First-principles data

When As2O4 (phase not stated) is measured, the formation enthalpy is -734.8 kJ/mol (298 K). Within r2SCAN+rVV10, As₄O₈ [C2/c, monoclinic] is found to have a formation energy of -1.23 eV/atom. Experimentally, AcOBr (P4/nmm) has a density of 7.89 g/cm³ (tetragonal). AcOBr (actinium oxybromide) [P4/nmm, tetragonal] was studied in r2SCAN+rVV10, where its density equals 7.77 g/cm³, its energy above competing phases equals -215 meV/atom and its cohesive energy equals 6.07 eV/atom. K6TeS2 [Immm] was studied in DD-RSH-CAM, where its computed band gap by DD-RSH-CAM equals 4.24 eV. Within DFT (r2SCAN), Mg2HgAs2 [Ibca] is found to have a volume of 24.4 Å³/atom.